DFT results

crystal & system & theory & remark & result \\
\hline
otherwise uncovered (2×1) Si(001) with SB steps in the rebonded configuration & reaction Cl* + H* → HCl(g) (recombinative desorption) at two neighbouring rebonded atoms at a step's foot (Ge-Cl and Ge-H), 4.73 nm² supercell & r2SCAN+rVV10 & a structure isn't fully relaxed; the steps were kept buckled, though a level form with spins is lower in some methods & zero-point correction to ΔE_rxn, to the separated products -0.07 eV \\
amorphous SiO2 surface bearing 4.1 OH groups per nm² & reaction O-H* + O-Mo(NtBu)2(NMe2)* → (O)2Mo(NtBu)2* + HNMe2 (later ligand exchange; following O-H* + Mo(NtBu)2(NMe2)2 → O-Mo(NtBu)2(NMe2)* + HNMe2; the grafted Mo is bonded to one O of the surface), 1.45 nm² supercell & r2SCAN+rVV10 & may be largely strain; one patch of a glass that a learned potential made & zero-point correction to ΔE_rxn, to the separated products -0.03 eV \\
amorphous-phase AlF3 & ligand transfer F* + Hhfac → hfac* + HF, which hands hfac to a top Al atom (originally bonded to 5 F), 1.39 nm² supercell & r2SCAN+rVV10 & one site of one small amorphous model; the product has a lower form & difference in zero-point vibrational energy between the separated products and the separated reactants -0.11 eV \\
hydroxylated wz-ZnO(0001) with 5.6 bridging OH per nm² & reaction O-ZnEt* + O → O-Zn(CH2CH2)* + OH (hydrogen abstraction by a radical; following O-H* + ZnEt2 → O-ZnEt* + C2H6; the grafted Zn is bonded to one O and one OH of the surface), 1.08 nm² supercell & r2SCAN+rVV10 & charge probably enters the slab's conduction band, so it's sensitive to the k-mesh and method; the polar slab has an unscreened field & zero-point vibrational contribution to the energy of reaction, from isolated reactants to isolated products -0.10 eV \\
unmodified (-111) face of monoclinic-phase HfO2 & ligand transfer O* + PCl3 → O-PCl2* + Cl*, which hands Cl to a top Hf atom (originally bonded to 6 O), 1.31 nm² supercell & r2SCAN+rVV10 & the ligand ends on another atom & zero-point correction to ΔE_r, infinitely separated reactants to product 0.03 eV \\
pristine Ru(0001) surface & etch step CCl4(g) → CCl3 (on 2 Ru) + Cl (on 3 Ru), where the CCl3 is held only through its Cl, with no bond from its C to the surface (CCl4 breaking its C-Cl bond), 1.01 nm² supercell & r2SCAN+rVV10 & a far lower form of the product probably exists & zero-point correction to ΔE_r, infinitely separated reactants to product -0.06 eV \\
hydroxylated monoclinic ZrO2(-111), with 4.5 bridging OH per nm² & reaction OH* + aniline → NHPh* + H2O (surface group's replacement), 1.33 nm² cell & r2SCAN+rVV10 & the product isn't quite the equation's & zero-point vibrational contribution to the energy of reaction, from isolated reactants to isolated products -0.09 eV \\
Si(100)-(2×1) surface with every surface dimer terminated by one H per atom & etch step (*Si)2SiCl2 + Cl(g) → (*Si)SiCl3 + *Si• (Cl• breaking the Si-Si back bond; once the site has reacted with 1 HCl), 1.18 nm² supercell & r2SCAN+rVV10 & the path was followed in a higher electronic state; without the halogen atom's spin-orbit coupling & zero-point correction to ΔE_r, infinitely separated reactants to product 0.03 eV \\